NiCpN adsorbed on Al-terminated NiAl(100) by rev-vdW-DF2 -> shortest Ni–Al bond length between adsorbate and surface 2.24 Å, shortest C–Al bond length between adsorbate and surface 2.04 Å, shortest N–Al bond length between adsorbate and surface 1.88 Å, intramolecular Ni–C bond length of the adsorbed species 2.07 Å, r_max(C–C), adsorbate-internal bonds 1.57 Å, intramolecular Ni–N bond length of the adsorbed species 1.85 Å